Calculated properties

* BaSnF6 (R-3): PBE (remark: doubtful) volume 23 Å³/atom